compound  space group  system  method  result
VFeRu2  Fm-3m  99Ru Mössbauer spectrum  r2SCAN  isomer shift at Ru nuclei with respect to a metallic Ru absorber -0.06 mm/s; e²qQ for Ru 0.00 mm/s
orthorhombic La3RuAu2  Cmmm  99Ru nuclear gamma resonance (NGR) spectrum  r2SCAN  isomer shift at Ru nuclei with respect to a metallic Ru absorber -0.03 mm/s; e²qQ for Ru -0.25 mm/s; Vzz at the Ru nucleus -3.24 ×10²¹ V/m²; quadrupole asymmetry parameter for ruthenium 0.34
Hf6RuSb2  P-62m  99Ru Mössbauer spectrum  r2SCAN  isomer shift at Ru nuclei with respect to a metallic Ru absorber 0.27 mm/s; e²qQ for Ru 1.40 mm/s; Vzz at the Ru nucleus 18.1 ×10²¹ V/m²; quadrupole asymmetry parameter for ruthenium 0.00
tetragonal Y2RuCu  P4/mmm  99Ru nuclear gamma resonance (NGR) spectrum  r2SCAN  isomer shift at Ru nuclei with respect to a metallic Ru absorber -0.08 mm/s; e²qQ for Ru 0.34 mm/s; Vzz at the Ru nucleus 4.42 ×10²¹ V/m²; quadrupole asymmetry parameter for ruthenium 0.00